S substituting for one Si atom at a depth of 2.3 Å in Mo/Si-terminated tetragonal MoSi2(110)
functional: r²SCAN+rVV10 on rescaled rev-vdW-DF2 geometries
remark: the same calculation in rev-vdW-DF2 missed its lab check on pure metals
substitution energy (S taken from gaseous H2S minus H2, Si returned to solid Si): 1.10 eV
segregation energy (from the like site 4.5 Å deep, negative if this site is favored): -0.25 eV